With r²SCAN, we obtain for Zn4Ga2MgAl in C2/m (2 + 2 superlattice) a volume of 16.0 Å³/atom.